{"formula": "polar o-phase (Pca21) HfO₂ (011) film with 16 layers of metal ions and vacuum on both sides", "case": "polar axis [001], no adsorbates, faces labeled by the initial (as-cut) polarization direction", "xc": "r2SCAN+rVV10", "remark": "this method missed its lab check; the film left that phase as it relaxed, and what it became depends on the search; the phase may yet survive in DFT; a lower form may have been missed", "cation interlayer relaxation Δd_1,2 vs. bulk (counted from the P+ surface) [%]": -36.3, "cation interlayer relaxation Δd_2,3 vs. bulk (counted from the P+ surface) [%]": 40.1, "cation interlayer relaxation Δd_3,4 vs. bulk (counted from the P+ surface) [%]": -27.9, "cation interlayer relaxation Δd_4,5 vs. bulk (counted from the P+ surface) [%]": 33.3, "cation interlayer relaxation Δd_5,6 vs. bulk (counted from the P+ surface) [%]": -24.9, "cation interlayer relaxation Δd_6,7 vs. bulk (counted from the P+ surface) [%]": 31.2}